Computed values

We ran r2SCAN, with independent particles on Ho3Tm2S6 [C2/m, monoclinic] and found that its Im(ñ) of the film at 365 nm is 0.30 and its Re(ñ) of the film at 365 nm is 2.28.
When Ta3VS6 [P6322, hexagonal] is calculated with r2SCAN+rVV10, with independent particles, the Im(ñ) of the film at 365 nm is 1.26 and the Re(ñ) of the film at 365 nm is 3.05.
When Nd6TmS8 [Fm-3m, cubic] is calculated with r2SCAN, with independent particles, the Im(ñ) of the film at 365 nm is 0.16 and the Re(ñ) of the film at 365 nm is 2.22.
We ran r2SCAN, with independent particles on BaNi5Sb3 [Cmcm, orthorhombic] and found that its Im(ñ) of the film at 365 nm is 1.46 and its Re(ñ) of the film at 365 nm is 2.22.
We ran r2SCAN, with independent particles on Pd6SnSb [P4/mmm, tetragonal] and found that its Im(ñ) of the film at 365 nm is 2.22 and its Re(ñ) of the film at 365 nm is 1.91.
We ran r2SCAN, with independent particles on HfMoAl [Amm2, orthorhombic] and found that its Im(ñ) of the film at 365 nm is 2.91 and its Re(ñ) of the film at 365 nm is 2.32.
When Sc6ZnTe2 [P-62m, hexagonal] is calculated with r2SCAN, with independent particles, the Im(ñ) of the film at 365 nm is 1.85 and the Re(ñ) of the film at 365 nm is 2.16.
We ran r2SCAN with the gap of HSE06, with independent particles on InRuO4 [P2/c, monoclinic] and found that its Im(ñ) of the film at 365 nm is 1.06 and its Re(ñ) of the film at 365 nm is 2.49.
We ran r2SCAN, with independent particles on CsBaBi2 [P4/mmm] and found that its Im(ñ) of the film at 365 nm is 1.57 and its Re(ñ) of the film at 365 nm is 2.63.
When Cu2GeTeSe2 [Imm2] is calculated with r2SCAN, with independent particles, the Im(ñ) of the film at 365 nm is 1.45 and the Re(ñ) of the film at 365 nm is 2.90.
We ran r2SCAN with the gap of HSE06, with independent particles on Cs3MnH5 [I4/mcm, tetragonal] and found that its Im(ñ) of the film at 365 nm is 0.00 and its Re(ñ) of the film at 365 nm is 1.92.
When CuCrTeO6 [P42nm, tetragonal] is calculated with r2SCAN+U, with independent particles, the Im(ñ) of the film at 365 nm is 0.57 and the Re(ñ) of the film at 365 nm is 2.29.
We ran r2SCAN+rVV10, with independent particles on CuZn5 [P-62m] and found that its Im(ñ) of the film at 365 nm is 4.39 and its Re(ñ) of the film at 365 nm is 1.43.
We ran r2SCAN with the gap of HSE06, with independent particles on MgCr2Se4 [Fd-3m, cubic] and found that its Im(ñ) of the film at 365 nm is 1.31 and its Re(ñ) of the film at 365 nm is 3.02.
We ran r2SCAN, with independent particles on Sc2Ir6B [Fm-3m, cubic] and found that its Im(ñ) of the film at 365 nm is 3.28 and its Re(ñ) of the film at 365 nm is 3.23.
We ran r2SCAN, with independent particles on Ti3Mn2In [P4/mmm, tetragonal] and found that its Im(ñ) of the film at 365 nm is 3.61 and its Re(ñ) of the film at 365 nm is 3.06.